Simulation summary

PdTi₃S₆ (P3̄1c, no. 163) / DFT-r2SCAN / mean atoms-in-molecules (AIM) basin volume for Pd: 15.7 Å3 / mean atoms-in-molecules (AIM) basin volume for Ti: 8.9 Å3 / mean atoms-in-molecules (AIM) basin volume for S: 23.1 Å3